First-principles data

1. amorphous In-Ga-Zn-O (In:Ga:Zn = 3:1:1), Zn atom (with a share of the trapped electrons; neighbours O at 2.07, 2.18, 2.26 and 2.38 Å; nearest metal In at 2.68 Å; 5.28 Å from the defect) at interstitial H (charge -1; as a hydroxyl; nearest metals In at 2.3 Å, Zn at 2.3 Å, Zn at 2.6 Å, In at 2.7 Å and In at 2.8 Å): LAK on r2SCAN geometries (remark: such values missed their lab check; a learned potential made the glass; it may ionize in a larger cell; metals trap two of the electrons, and in HSE06 such forms are almost never as stable as charge +1) quadrupole coupling C_Q of ⁶⁷Zn -14.2 MHz, field-gradient asymmetry η 0.72
2. an O vacancy near the interface of orthorhombic HfO2(100) on amorphous SiO2, 4.5 Å into the orthorhombic HfO2 from interface 2, at a site bonded to 3 Hf: DFT-HSE06 (remark: one site in one model; this method missed its lab check) transition level above valence band of orthorhombic HfO2 (+2/+1) 3.54 eV, transition level below conduction band of orthorhombic HfO2 (+2/+1) 2.49 eV, transition level above valence band of amorphous SiO2 (+2/+1) 3.95 eV, transition level below conduction band of amorphous SiO2 (+2/+1) 3.53 eV, transition level above valence band of orthorhombic HfO2 (+1/0) 4.04 eV, transition level below conduction band of orthorhombic HfO2 (+1/0) 1.99 eV
3. amorphous In-Ga-Zn-O (In:Ga:Zn = 2:1:2), O atom (bonded to 2 In and 2 Zn at 1.96 to 2.25 Å), defect-free, melt-quenched sample 7: DFT-r2SCAN (remark: such values missed their lab check; a learned potential made the glass) quadrupole coupling C_Q of ¹⁷O 1.36 MHz, field-gradient asymmetry η 0.36
4. a-InGaZnO4 obtained at a quenching rate of 3 K ps⁻¹, O atom (neighbours Ga at 1.77 Å (which has 3 O), Ga at 1.83 Å (4 O), Zn at 2.08 Å (5 O); 3.12 Å from the defect) at an O vacancy (charge +2; the missing O was bonded to 1 In, 1 Ga and 1 Zn; nearest metals In at 2.1 Å, Ga at 2.4 Å, Zn at 2.7 Å, Ga at 3.6 Å and Ga at 3.7 Å), spectral broadening 1 eV, measured ZnO peak used as the energy calibration standard: LAK with a full core hole on r2SCAN geometries (remark: such values missed their lab check; a learned potential made the glass; includes a lasting rearrangement of the glass) peak energy of the O K-edge absorption (5th of 5 peaks) 545.8 eV
5. rhombohedral yttrium oxyfluoride, rhenium substituting for yttrium, under the most favourable growth conditions for the dopant, Δμ_Re = 0 eV and Δμ_Y = -6.21 eV relative to the elemental phases: r2SCAN with HSE06 band edges (remark: not checked against measurements) formation energy with Fermi level at valence band top (charge +3) -5.77 eV, formation energy with Fermi level at valence band top (charge +2) -4.01 eV, formation energy with Fermi level at valence band top (charge +1) -0.33 eV, formation energy with Fermi level at valence band top (charge 0) 3.72 eV, formation energy with Fermi level at valence band top (charge -1) 7.69 eV, formation energy with Fermi level at valence band top (charge -2) 13.12 eV
6. the reaction NH3* → NH2* + H* on Mo(110) precovered with 1.1 PhMe per nm², 1.75 nm² cell: RPBE//rev-vdW-DF2 activation barrier from the adsorbed reactant 0.81 eV, reverse activation barrier from the separately adsorbed products 1.59 eV
7. cadmium telluride, nickel substituting for cadmium: r2SCAN+rVV10 with HSE06 band edges (remark: this method missed its lab check on levels) zero phonon line (hole capture at charge -1) 1.16 eV, relaxation energy (hole capture at charge -1) 0.15 eV, mean phonon energy (hole capture at charge -1) 12 meV, lower bound on the Huang Rhys factor (hole capture at charge -1) 12.6, classical barrier to nonradiative capture (hole capture at charge -1) 1.65 eV, emission width at 300 K (hole capture at charge -1) 0.21 eV
8. amorphous In-Ga-Zn-O (In:Ga:Zn = 1:1:4), Zn atom (with a share of the trapped electrons; neighbours O at 1.94 and 2.06 Å; nearest metal Zn at 2.50 Å; 1.07 Å from the defect) at an O vacancy with one H 2.9 Å away (charge -1; as H on metal; the missing O was bonded to 4 Zn; the metals nearest to the vacant site are Zn at 1.1 Å, Zn at 1.6 Å, Zn at 2.2 Å, Zn at 3.2 Å and Zn at 3.3 Å): LAK ΔSCF on r2SCAN geometries (remark: not checked against measurements; a learned potential made the glass; metals trap two of the electrons, and in HSE06 such forms are almost never as stable as charge +1; includes a lasting rearrangement of the glass; without the cell's charged background, about 0.2 eV higher per unit of positive charge) core-level Zn 2p binding-energy shift (relative to its element's mean in the defect-free film) 0.37 eV
9. a (001) superlattice of perovskite SrTiO3 and SrHfO3, 2 and 2 cation planes in turn, stress-free: r2SCAN+rVV10 (remark: not checked against measurements) energy relative to 0.5 perovskite SrTiO3 + 0.5 perovskite SrHfO3 53.0 meV per formula unit
10. gallium(III) nitride, complex formed by magnesium substituting for gallium and iron substituting for gallium, charge 0, spin 2, about Cs symmetry, nucleus: Mg with 4 N at 2.02 to 2.14 Å, part of the defect, 3.15 Å from the atom with the most spin: DFT-HSE06 (remark: the isotropic part lacks core polarization) isotropic ²⁵Mg hyperfine coupling a -0.92 MHz, axial ²⁵Mg hyperfine coupling b (A∥ = a + 2b) -0.13 MHz
11. single silver adatom at the B-type step edge, with its triangular microfacet, on rhodium (111): transition-state theory on r2SCAN+rVV10 with PBEsol's prefactor (remark: this method missed its lab check on barriers; the slab's magnetism may be an artefact) rate per path of hopping on the terrace (25 °C) 4.3e+10 s⁻¹
12. amorphous In-Ga-Zn-O (In:Ga:Zn = 10:1:1), In atom (bonded to 6 O; 3.84 Å from the defect) at an O vacancy holding one H (charge +1; as H on metal; the missing O was bonded to 3 In and 1 Zn; nearest metals In at 2.2 Å, In at 2.3 Å, Zn at 2.7 Å, In at 2.7 Å and Zn at 3.6 Å): DFT-r2SCAN (remark: not checked against measurements; a learned potential made the glass; without the cell's charged background, about 0.2 eV higher per unit of positive charge; with the core hole its sign may differ) initial-state In 1s binding-energy shift (relative to its element's mean in the defect-free film) 0.30 eV, initial-state In 1s binding-energy shift (relative to the same atom without the defect) 0.11 eV
13. interstitial sulfur just below the silicon-terminated (111) surface of NiSi2, energetically most favourable site 2.58–5.16 Å into the slab, at 2.0 S atoms per square nanometre: r2SCAN+rVV10 on rescaled rev-vdW-DF2 geometries (remark: the same calculation in rev-vdW-DF2 missed its lab check on pure metals; a whole plane shifted sideways, so it may depend on the slab's size) absorption energy (S taken from gaseous H2S minus H2, negative if exothermic) 4.06 eV, energy relative to S on the surface 5.02 eV
14. non-crystalline In-Ga oxide of metal composition In:Ga = 1:1, O atom (neighbours Ga at 1.82 Å (which has 4 O), Ga at 2.00 Å (4 O), In at 2.16 Å (6 O), In at 2.31 Å (6 O); 2.33 Å from the defect) at an O vacancy holding one H (charge +1; as H on metal; the missing O was bonded to 1 In and 2 Ga; nearest metals Ga at 1.9 Å, In at 2.2 Å, Ga at 2.4 Å, Ga at 2.9 Å and Ga at 3.5 Å): HSE06 ΔSCF on r2SCAN geometries (remark: not checked against measurements; a learned potential made the glass; without the cell's charged background, about 0.2 eV higher per unit of positive charge) core-level O 1s binding-energy shift (relative to its element's mean in the defect-free film) 0.74 eV
15. layered hexagonal (held flat) ZnO with Ca on 25% of the cation sites, clamped to the wurtzite phase's (0001) plane at +1% biaxial strain, one quasi-random Zn36Ca12O48 cell: HSE06 on r2SCAN+rVV10 geometries (remark: not checked against measurements) energy relative to the wurtzite film 159.8 meV per formula unit
16. polar orthorhombic (Pca21) ZrO2 with S on 3.12% of the anion sites, zero stress, Zr32O62S2 supercell, homogeneous polarization switching via the tetragonal phase: DFT (LDA) (remark: the same calculation in r2SCAN+rVV10 missed its lab check; the tetragonal structure is distorted; real films switch at far lower fields) intrinsic coercive field from the path's steepest slope (forward) 19.9 MV/cm, intrinsic coercive field from the path's steepest slope (backward) 19.3 MV/cm
17. amorphous In-Ga oxide (In:Ga = 2:1), O atom (bonded to 4 In at 2.09 to 2.30 Å), defect-free, quenched sample 6: DFT-r2SCAN (remark: such values missed their lab check; a learned potential made the glass) quadrupole coupling C_Q of ¹⁷O 3.04 MHz, field-gradient asymmetry η 0.30
18. cubic purple gold (space group Fm-3m, #225), solute Bi atoms, element-rich limits at μ_i = μ_i(pure element) or where a vacancy formation energy reaches zero, other compounds neglected: PBEsol on r2SCAN geometries (remark: the same calculation in r2SCAN missed its lab check; this route is in doubt) equilibrium activation energy of diffusion by Al vacancies, from its most stable site (Au-rich) 1.58 eV, equilibrium activation energy of diffusion by Al vacancies, from its most stable site (Al-rich) 2.70 eV
19. α-cristobalite SiO2(101) at a hydroxyl coverage of 4.9 nm⁻² (one OH per silanol Si), reaction O-H* + SnCl4 → O-SnCl3* + HCl (first ligand exchange), lateral cell size 1.63 nm²: r2SCAN+rVV10 highest occupied level of the slab (before the step, relative to vacuum) -8.31 eV, lowest unoccupied level of the slab (before the step, relative to vacuum) -1.59 eV, highest occupied level of the slab (after the step, with any gaseous product gone, relative to vacuum) -7.89 eV, lowest unoccupied level of the slab (after the step, with any gaseous product gone, relative to vacuum) -3.84 eV
20. orthorhombic rhodium silicide (space group Pnma, #62), gallium substituting for rhodium: RPBE on r2SCAN geometries (remark: not checked against measurements) solution energy (against bulk Ga and bulk Rh) 2.27 eV
21. bare Ir(111), band of the Ir-F stretch of F bonded to Ir (one mode per cell) at the reacting site before the step F* + SiF3* → SiF4 (earlier: SiF4 dissociates at its bond to F), 1.0 nm² cell: DFT-PBEsol (remark: such values missed their lab check in r2SCAN+rVV10) harmonic wavenumber 543 cm-1
22. tetragonal dititanium nitride (space group P42/mnm, #136), solute Ga atoms, element-rich limits at μ_i = μ_i(pure element) or where a vacancy formation energy reaches zero, other compounds neglected: optB86b-vdW on r2SCAN geometries (remark: not checked against measurements) equilibrium activation energy of diffusion as an interstitial, from its most stable site (Ti-rich) 1.19 eV, equilibrium activation energy of diffusion as an interstitial, from its most stable site (N-rich) 2.80 eV
23. non-crystalline Ga-Zn oxide of metal composition Ga:Zn = 1:1, Zn atom (bonded to 4 O; 3.43 Å from the defect) at an O vacancy holding one H (charge +1; as H on metal; the missing O was bonded to 2 Ga and 1 Zn; nearest metals Ga at 1.8 Å, Ga at 1.9 Å, Zn at 2.6 Å, Zn at 2.9 Å and Ga at 3.3 Å): DFT-r2SCAN (remark: such values missed their lab check; a learned potential made the glass) quadrupole coupling C_Q of ⁶⁷Zn -29.4 MHz, field-gradient asymmetry η 0.86
24. missing oxygen atom in amorphous Sn-Zn oxide with an Sn-to-Zn atomic ratio of 1:2, 6-site average, 2 Sn + 1 Zn around O, E_F = E_CBM, chemical potential from ½O2: DFT-HSE06 (remark: a learned potential made the glass; not checked against measurements; some of its traps are shallow in r2SCAN, and may ionise in a larger cell) formation energy (charge 0) 3.18 eV